At the r2SCAN, against HSE06's band edges level, a Li dopant on a Mg site (Li_Mg) in ordered MgSe₀.₅S₀.₅ [I-42d] shows a dopant acceptor level above the valence-band top of 1.42 eV and a defect's deepest level, from the nearer band edge of 1.42 eV. At the r2SCAN+rVV10, against HSE06's band edges level, a N dopant on an O site (N_O) in zirconium titanium tin oxide (Zr₃TiSn₄O₁₂) [R-3] shows a dopant acceptor level above the valence-band top of 0.27 eV and a defect's deepest level, from the nearer band edge of 0.27 eV. At the r2SCAN+rVV10, against HSE06's band edges level, N on O's site in Lu2O2Se [P-3m1] shows a dopant acceptor level above the valence-band top of 0.31 eV and a defect's deepest level, from the nearer band edge of 0.31 eV. According to r2SCAN, against HSE06's band edges, Li on Mg's site in MgHgO2 [R-3m] has a dopant acceptor level above the valence-band top of 0.80 eV and a defect's deepest level, from the nearer band edge of 0.80 eV. At the r2SCAN, against HSE06's band edges level, a Na dopant on a Ca site (Na_Ca) in calcium cadmium oxide (Ca₄CdO₅) [C2/m] shows a dopant acceptor level above the valence-band top of 0.79 eV and a defect's deepest level, from the nearer band edge of 0.79 eV. According to r2SCAN+rVV10, against HSE06's band edges, a Si dopant on a P site (Si_P) in Al₁₄As₃P₁₁ [P3] has a dopant acceptor level above the valence-band top of 0.75 eV and a defect's deepest level, from the nearer band edge of 0.75 eV. At the r2SCAN+rVV10, against HSE06's band edges level, a Ca dopant on a La site (Ca_La) in rubidium potassium lanthanum sulfide (RbKLa₂S₄) [Pnma] shows a dopant acceptor level above the valence-band top of 0.80 eV and a defect's deepest level, from the nearer band edge of 0.80 eV. At the r2SCAN+rVV10, against HSE06's band edges level, Al on Si's site in SiSe2 [P21/c] shows a dopant acceptor level above the valence-band top of 0.78 eV and a defect's deepest level, from the nearer band edge of 0.78 eV. At the r2SCAN, against HSE06's band edges level, a Na dopant on a Ca site (Na_Ca) in orthorhombic calcium tin oxide shows a dopant acceptor level above the valence-band top of 1.11 eV and a defect's deepest level, from the nearer band edge of 1.11 eV. At the r2SCAN, against HSE06's band edges level, a Sb dopant on a Te site (Sb_Te) in actinium aluminum telluride (Ac₃AlTe₆) [Cmc2₁] shows a dopant acceptor level above the valence-band top of 0.61 eV and a defect's deepest level, from the nearer band edge of 0.61 eV. At the r2SCAN+rVV10, against HSE06's band edges level, As on Se's site in Sr3SnSe4 [Cmmm] shows a dopant acceptor level above the valence-band top of 0.63 eV and a defect's deepest level, from the nearer band edge of 0.63 eV. At the r2SCAN+rVV10, against HSE06's band edges level, a Sb dopant on a Te site (Sb_Te) in ILaTe [Pnma] shows a dopant acceptor level above the valence-band top of 1.14 eV and a defect's deepest level, from the nearer band edge of 1.14 eV. At the r2SCAN+rVV10, against HSE06's band edges level, a Ge dopant on an As site (Ge_As) in Al₅As₃S₃ [Pna2₁] shows a dopant acceptor level above the valence-band top of 1.03 eV and a defect's deepest level, from the nearer band edge of 1.03 eV. According to r2SCAN+rVV10, against HSE06's band edges, a Li dopant on a Be site (Li_Be) in zinc beryllium selenide (ZnBe₄Se₅) [I-4] has a dopant acceptor level above the valence-band top of 0.39 eV and a defect's deepest level, from the nearer band edge of 0.39 eV. According to r2SCAN, against HSE06's band edges, a P dopant on a S site (P_S) in chalcopyrite BCuS₂ has a dopant acceptor level above the valence-band top of 1.18 eV and a defect's deepest level, from the nearer band edge of 1.18 eV. At the r2SCAN, against HSE06's band edges level, a P dopant on a S site (P_S) in cesium vanadium sulfide (Cs₃VS₄) [Pnma] shows a dopant acceptor level above the valence-band top of 2.00 eV and a defect's deepest level, from the nearer band edge of 0.88 eV. At the r2SCAN+rVV10, against HSE06's band edges level, a Li dopant on a Be site (Li_Be) in magnesium beryllium telluride (MgBeTe₂) [Pna2₁] shows a dopant acceptor level above the valence-band top of 0.43 eV and a defect's deepest level, from the nearer band edge of 0.43 eV. At the r2SCAN+rVV10, against HSE06's band edges level, Si on P's site in CuPS3 [P42/mnm] shows a dopant acceptor level above the valence-band top of 0.24 eV and a defect's deepest level, from the nearer band edge of 0.24 eV. At the r2SCAN+rVV10, against HSE06's band edges level, a Li dopant on a Mg site (Li_Mg) in ordered MgTe₀.₂₅Se₀.₇₅ [P-43m] shows a dopant acceptor level above the valence-band top of 1.15 eV and a defect's deepest level, from the nearer band edge of 1.15 eV. At the r2SCAN+rVV10, against HSE06's band edges level, a Na dopant on a Cd site (Na_Cd) in cadmium zinc beryllium sulfide (Cd₂ZnBeS₄) [I-4] shows a dopant acceptor level above the valence-band top of 0.47 eV and a defect's deepest level, from the nearer band edge of 0.47 eV. According to r2SCAN, against HSE06's band edges, an As dopant on a Se site (As_Se) in lanthanum aluminum selenide (La₃AlSe₆) [Cmc2₁] has a dopant acceptor level above the valence-band top of 0.71 eV and a defect's deepest level, from the nearer band edge of 0.71 eV. According to r2SCAN+rVV10, against HSE06's band edges, Ge on As's site in wurtzite AlAs [P63mc] has a dopant acceptor level above the valence-band top of 0.26 eV and a defect's deepest level, from the nearer band edge of 0.26 eV. According to a hydrogen-like model (on r2SCAN+rVV10's band mass), a C dopant on a N site (C_N) in N₄Si₂W [R3m] (remark: a hydrogen-like estimate) has a dopant acceptor level above the valence-band top of 0.23 eV and a defect's deepest level, from the nearer band edge of 0.23 eV. According to r2SCAN, against HSE06's band edges, a P dopant on a S site (P_S) in Al₂CdS₃Se [Pnma] has a dopant acceptor level above the valence-band top of 0.67 eV and a defect's deepest level, from the nearer band edge of 0.67 eV.